Simulation summary

According to HSE06 on r2SCAN geometries, a Zn atom (bonded to 5 O; 3.64 Å from the defect) at interstitial H (charge -1; as a hydroxyl; nearest metals Zn at 2.4 Å, Zn at 2.5 Å, Ga at 2.5 Å, Ga at 2.5 Å and In at 2.8 Å) in InGaZnO4 (amorphous) (remark: such values missed their lab check; a learned potential made the glass; metals trap two of the electrons, and in HSE06 such forms are almost never as stable as charge +1) has a quadrupole coupling C_Q of ⁶⁷Zn of 31.3 MHz.